Calculated properties

compound; space group; case; theory; remark; strain energy Es [meV per atom]; uniaxial tensile stress (negative in compression) [GPa]
trigonal Si5Ge6C; P3m1; -1.5% uniaxial strain along [0001]; SOGGA; -; 2.476; -2.689
orthorhombic Fe3Ir3Co8; Cmmm; +1.5% uniaxial strain along [010]; r²SCAN; doubtful; 1.245; 2.294